Crystal & Case & Theory & Remark & M_tot (spin) for charge state +2 [μB] \\
\hline
O vacancy with added H and F near the interface of nitrided SiO2 on the polar faces of 4H-SiC & nitrided SiO2/4H-SiC(0001) Si-face interface 1, 0.9 Å into the amorphous SiO2 & HSE & one site in one model & 0.00 \\